{"compound": "single copper adatom on W(110) whose surface layer is a quarter Ga", "method": "r2SCAN+rVV10", "remark": "the added element's arrangement is assumed", "adatom–W bond length (shortest) at the most stable site [Å]": 2.51, "vertical adatom height in the most favourable adsorption site, referenced to the clean surface's outermost atom [Å]": 1.50, "atoms-in-molecules (AIM) charge at the lowest-energy site [e]": -0.24, "magnitude of the Hirshfeld atomic spin population N↑ − N↓ of the adatom at the minimum-energy site [μ_B]": 0.00}